DFT results

B3LYP-D4/C-PCM gives the intermediate formed when HO$_2$⁻ oxidizes the Si-Si bond of the silicon model cluster Si(OH)$_3$-Si(SiH$_3$)$_3$ in water (3 further explicit waters, etchant at 1 mol/L, multistep oxidation; at this point: adduct) a Si-Si distance (bond to the leaving group) of 2.393 Å.

B3LYP-D4/C-PCM gives the intermediate in the aqueous oxidation of the Si-Si bond of Si(SiH3)(OH)2-SiH3 (a cluster model of silicon) by HO2⁻ (no further explicit waters, etchant at 1 mol/L, multistep oxidation; at this point: adduct) a Si-Si distance (bond to the leaving group) of 2.385 Å.

B3LYP-D4/C-PCM gives the third transition state in the aqueous cleavage of the Si-Si bond of SiH3-SiH3 (a cluster model of silicon) by NH2O⁻ (3 further explicit waters, etchant at 1 mol/L, associative path; at this point: H transfer) a Si-Si distance (bond to the leaving group) of 4.143 Å and a magnitude of the imaginary frequency of 950 cm-1.

B3LYP-D4/C-PCM gives the first transition state in the aqueous cleavage of the Si-Si bond of Si(OH)-Si at a corner of a ten-atom cage cut from silicon and capped with H, as on a (111) face (a cluster model of silicon) by HF2⁻ with NH4⁺ (3 further explicit waters, etchant at 1 mol/L, its parts already together, associative path; at this point: Si-F forms) a Si-Si distance (bond to the leaving group) of 2.348 Å, a magnitude of the imaginary frequency of 100 cm-1, a Si-F distance (forming bond) of 2.188 Å and an angle between the forming bond and the bond to the leaving group of 83 degrees.

B3LYP-D4/C-PCM gives the second intermediate in the aqueous cleavage of the Si-Si bond of SiH2F-SiH3 (a cluster model of silicon) by NH2O⁻ (3 further explicit waters, etchant at 1 mol/L, associative path; at this point: adduct) a Si-Si distance (bond to the leaving group) of 2.431 Å.

B3LYP-D4/C-PCM predicts that the third transition state in the aqueous cleavage of the Si-Si bond of Si(OH)-Si at a corner of a ten-atom cage cut from silicon and capped with H, as on a (111) face (a cluster model of silicon) by F⁻ with NH4⁺ (3 further explicit waters, etchant at 1 mol/L, its parts already together, associative path; at this point: H transfer) has a Si-Si distance (bond to the leaving group) of 4.102 Å and a magnitude of the imaginary frequency of 714 cm-1.

B3LYP-D4/C-PCM predicts that the second transition state in the aqueous oxidation of the Si-Si bond of Si(SiH3)(OH)2-SiH3 (a cluster model of silicon) by HO2⁻ (1 further explicit water, etchant at 1 mol/L, multistep oxidation; at this point: Si-O forms, Si-Si breaks, O-O breaks and H transfer) has a Si-Si distance (bond to the leaving group) of 2.476 Å and a magnitude of the imaginary frequency of 402 cm-1.